We ran optB88-vdW on CaMgSe2 (P4/mmm) ((100) plane strained biaxially by -1.5%) and found that its theoretical E_g (direct) is 1.424 eV.